Simulation summary

With r2SCAN+D3(BJ), we obtain for S_Se in cubic Na3PSe4 (1 out of 16) an energy of substitution of -0.41 eV.

With v2-sregTM, we obtain for the (10-10) hexagonal magnesium nickel silicide Mg2NiSi surface [P63/mmc] (10.6-Å-thick slab) a workfunction of 3.53 eV.

Calculations on S_Br (2-fold site) in rhombohedral cesium bromide CsBr3 [R-3m] (1 out of 24) with DFT (r2SCAN) yield a net spin magnetic moment per cell of 1 μB and a max. atomic spin moment ms of 0.538 μB.

With DFT-PBEsol, we obtain for the (110) tetragonal Sc-Ag-Zn compound Sc4AgZn5 surface [P4/mmm] (9.3-Å-thick slab) a surface energy σ of 1.32 J m⁻².

With MACE-MPA-0 (machine-learned potential), we obtain for Zn_Co (site 1 of 2) in monoclinic La-Y-Co compound LaYCo2 [C2] (1 out of 14) an energy of substitution of -0.28 eV.

With DFT (r2SCAN), we obtain for Ca2AgSbS4 [P2/m] a mean atomic volume of 22.4 Å3/atom.

With DFT-PBEsol, we obtain for monoclinic potassium palladium cadmium chloride K2PdCd2Cl8 [C2/m] an E_form of -1.26 eV per atom.

Calculations on neutral V_Cr in trigonal tantalum chromium phosphide TaCrP [P31m] (27-atom supercell) with DFT (r2SCAN) (remark: doubtful) yield an average outward displacement of the defect's nearest neighbors of -0.027 Å and a largest atomic shift in the host crystal of 0.164 Å.

Calculations on a (10-10) film of RuZn2Si (about 10 Å thick (on the ordered crystal's own axes), with Fe for the outermost Ru) with DFT (r2SCAN) yield a near-Fermi-level density of states (DOS, window half-width ≈ 0.2 eV) of 0.372 states/eV per atom, a spin polarisation near the Fermi level of -18.79 % and a max. atomic spin moment ms of 2.557 μB.

With hybrid DFT (HSE06), we obtain for the (11-20) trigonal gold indium antimonide Au5In2Sb2 surface [P-3m1] (8.2-Å-thick slab) a theoretical Eg of 0.00 eV.

Calculations on neutral V_N in hexagonal calcium nitride Ca3N [P63/mcm] (24-atom supercell) with hybrid DFT (HSE06) yield a near-Fermi-level density of states (DOS, window half-width ≈ 0.4 eV) of 0.475 states/eV per atom.

Calculations on the (010) surface of La2PtSi2 [C2/m] (6.4 Å film) with HSE03 yield a workfunction of 3.41 eV.

Calculations on Al substituting for Zn in Mg3Cd2ZnS6 [P3m1] (1 in 4) with hybrid DFT (HSE06) (remark: doubtful: it includes the strain energy of another functional's geometry) yield an energy of substitution of 0.89 eV.

Calculations on the (11-20) trigonal yttrium silver selenide YAgSe2 surface [P-3m1] (4.0-Å-thick slab) with hybrid DFT (HSE06) yield a surface energy σ of 0.37 J m⁻².

With hybrid DFT (HSE06), we obtain for the (0001) trigonal cadmium antimonide CdSb2 surface [P-3m1] (16.4-Å-thick slab) a theoretical Eg of 0.00 eV.

With DFT (r2SCAN), we obtain for neutral V_N (site 5 of 8) in monoclinic GaAl4B3N8 [Cm] (48-atom supercell) an average outward displacement of the defect's nearest neighbors of -0.050 Å and a largest atomic shift in the host crystal of 0.140 Å.

Calculations on Hf4ZrS10 [P-3m1] with HSE06+D3(BJ) yield a theoretical widest DOS gap near the Fermi level EF of 1.677 eV and a theoretical energy separation between the highest filled and lowest empty states of 1.677 eV.

Calculations on the (001) surface of RhPt2Pd8 [C2/m] (5.9 Å film) with hybrid DFT (HSE06) yield a theoretical Eg of 0.00 eV.

Calculations on tetragonal Sc-Pt-Ni compound Sc5PtNi4 [P4/mmm] with WC yield a near-Fermi-level density of states (DOS, window half-width ≈ 0.2 eV) of 0.712 states/eV per atom.

Calculations on neutral C_i in trigonal Ti5NbCN5 [P3m1] (48-site supercell, all Δμ = 0 relative to the elemental phases) with PET-MAD-S 1.6 (machine-learned potential) yield a formation energy E_f of 7.44 eV.

Calculations on tetragonal Ti-Mo-Cu compound Ti5MoCu2 [I4/mmm] with PET-MAD-S 1.6 (machine-learned potential) yield a bulk modulus of 124 GPa.

Calculations on cubic Laves phase EuIr2 with mBEEF yield a magnetization M of 2.08 Bohr magnetons per atom.

Calculations on S substituting for O (site 1 of 3) in USeO5 [P21/m] (1 in 20) with MACE-MPA-0 (machine-learned potential) (remark: doubtful: it includes the strain energy of another functional's geometry) yield an energy of substitution of 2.51 eV.

With DFT (LDA), we obtain for the (110) orthorhombic barium tin telluride BaSn2Te3 surface [Pmc21] (4.1-Å-thick slab) a conduction band minimum below the vacuum level of 3.44 eV.

With r2SCAN+D3(BJ), we obtain for neutral V_Te in monoclinic HfSeTe [C2/m] (36-atom supercell) an average outward displacement of the defect's nearest neighbors of 0.347 Å and a largest atomic shift in the host crystal of 0.368 Å.

Calculations on the (110) surface of La3GaO [C2/m] (12.4 Å film) with DFT-PBEsol yield a near-Fermi-level density of states (DOS, window half-width ≈ 0.2 eV) of 0.932 states/eV per atom.

With r2SCAN+rVV10, we obtain for 1T-WSe2 [P-3m1] an a of 3.315 Å, a unit cell dimension c of 6.568 Å, a density of 9.078 g/cm^3, an average nearest-neighbor distance ⟨dNN⟩ of 2.545 Å and an average distance from W to its 6 nearest neighbors of 2.545 Å. Experimentally, WSe2 (hexagonal, P63/mmc) has a density of 9 g/cm³.

With EV93, we obtain for a sheet of monoclinic SnGeS2Se2 [P21/m] (4L) a conduction band minimum below the vacuum level of 4.79 eV.

Calculations on S_Te (3-fold site) in hexagonal Sb2Te [P-3m1] (1 out of 12) with HISS (remark: doubtful) yield a near-Fermi-level density of states (DOS, window half-width ≈ 0.4 eV) of 0.104 states/eV per atom.

Calculations on tetragonal Y-Au-Bi compound Y2Au2Bi [P4/mbm] with PET-OMat-S (machine-learned potential) yield an E_form of -0.83 eV per atom.

With PET-MAD-S 1.6 (machine-learned potential), we obtain for the (11-20) rhombohedral indium gallium nitride In3GaN4 surface [R-3m] (6.4-Å-thick slab) a surface energy σ of 1.54 J m⁻².

With hybrid DFT (HSE06), we obtain for the (010) orthorhombic Cd3Se2Te surface [Fdd2] (19.8-Å-thick slab) a conduction band minimum below the vacuum level of 4.30 eV.